First-principles data

Q: What does PBEsol give for HgZn5Te6 (P3m1, #156)?
A: The bulk modulus B is 48 GPa.

Task: estimate the PBEsol result for CaMg2P2 (P-3m1).
Answer: direction-averaged hole mass mh (harmonic mean) 0.328 m0, Voigt–Reuss–Hill shear modulus 43.52 GPa, Young's modulus (Voigt–Reuss–Hill average) 105.2 GPa, second-order elastic constant C11 122.3 GPa and second-order elastic constant C12 40.74 GPa

Task: estimate the r²SCAN+D3(BJ) result for Ge2STe3 (Cm, #8) (+0.8% biaxial strain in the (001) plane) (remark: doubtful: a label or description may not fit the structure that was computed).
Answer: average volume per atom 34.2 Å³ per atom

Task: estimate the r²SCAN+rVV10 result for MgCu2VTe4 (I-42m, #121).
Answer: heat of formation -0.33 eV per atom

Q: What does PBEsol+DMFT give for B2 ruthenium aluminide?
A: The largest screened d-shell local moment in the paramagnetic phase is 0.140 μB, the largest instantaneous d-shell moment m_inst is 1.408 μB and the QP mass enhancement is 1.198.

Task: estimate the HSE06 result for VIr2Zn (P4/mmm, #123) (+2% biaxial strain in the (001) plane, other dimensions held) (remark: without LO-TO splitting).
Answer: maximum zone-center phonon frequency (no LO-TO splitting) 287 cm^-1

Task: estimate the OFR2 result for Li2InGaTe4 (I-42m, #121).
Answer: calculated smallest direct gap 1.053 eV

Task: estimate the HSE06 result for Ba3FeBi2O9 (P-3m1, #164) (at 1.5 GPa).
Answer: calculated VBM–CBM gap 0.00 eV

Q: What does PET-OMat-S (machine-learned potential) give for Ga5PAs3Sb (R3m, #160)?
A: The lowest optical-branch frequency at the BZ center (negative for an imaginary mode) is 38.95 cm^-1.

Q: What does AM05 give for Co2PdPt5 (I4/mmm) (+2.4% uniaxial strain along [001])?
A: The mean density of states in a window of roughly ±0.2 eV centred on EF is 1.496 states/eV per atom, the spin polarization near EF is -50.05 % and the largest local spin magnetic moment μ_spin is 1.981 μB.

Q: What does HSE06 give for Ir2PtNi (I-4m2) (+1.5% biaxial strain in the (001) plane, other dimensions held)?
A: The mean density of states in a window of roughly ±0.2 eV centred on EF is 0.874 states/eV per atom, the mean Fermi velocity ⟨vF⟩ is 4.379 10⁵ m/s, the elastic strain energy is 13.46 meV/atom and the average in-plane stress (tensile positive) is 10.16 GPa.

Task: estimate the PBEsol result for Be2Cd2ZnHgS6 (Cm, #8).
Answer: calculated smallest direct gap 1.281 eV